First-principles data

## Mn_Sc at the Σ5 (210)[001] STGB in L1₂ Al₃Sc, solute coverage of one atom per 1.12 nm²
DFT-PBEsol results
remark: not checked against measurements
E_seg at the most stable segregation site, relative to a substitutional site in bulk Al₃Sc (negative if bound): -0.36 eV